Calculated properties

Al(111) (clean surface), surface Al atom (bonded to 7 Al, and to C of the adsorbate; 0.4 Å above the adsorbate-free surface's top heavy atom) beside intact adsorbed CoCp(CO)2, surface coverage 0.91 nm⁻² | r2SCAN+rVV10 (remark: partly dissociated, with a bond stretched by over 18%) | minimum Al–Al bond length 2.83 Å | length of the longest aluminum–aluminum bond 2.99 Å | aluminum–carbon bond distance to the adsorbate 2.09 Å